DFT results

With r2SCAN+U+rVV10, we obtain for the (010) surface of Pb5Ti5O14 in P1 a specific surface energy of 0.96 J m-2. Calculations on a (112)-oriented orthorhombic Ta₂Ni₅ surface in Ibam, no. 72 (treated as non-magnetic) with r²SCAN yield a specific surface energy of 2.51 J m-2. With r²SCAN, we obtain for a (021)-oriented monoclinic InAl₂As₃ surface in Cc, no. 9 a specific surface energy of 0.92 J m-2. Calculations on a (132)-oriented orthorhombic In₅As₃Se₃ surface in Pmm2, no. 25 with r2SCAN+rVV10 yield a specific surface energy of 0.63 J m-2.